Calculated properties

CuAu12Al6 (R-3, rhombohedral) by r2SCAN => magnitude of the Al quadrupole coupling constant 6.54 MHz, highest Al NQR frequency 1.80 MHz
Cu2ScSe3 (C2/m, monoclinic) by r2SCAN => optical dielectric constant (real part, 633 nm) 6.5, absorptive part ε_2 of the complex permittivity for 633 nm light 3.6